Simulation summary

According to r2SCAN+rVV10, HF-adsorbed fluorinated m-HfO2(-111) (rearranged, with surface F, 0.8 HF/nm²) (1.31 nm² surface cell) (remark: a rebuilt layer, which a real surface needn't reach; from a provisional projection) has an average ICOHP per intact back bond to F or O prior to modification, for surface Hf subsequently coordinated by 1 added F of -4.27 eV and a modified-surface average ICOHP of uncleaved back bonds to fluorine and oxygen, for surface hafnium bound to 1 of the introduced fluorine atoms of -4.06 eV.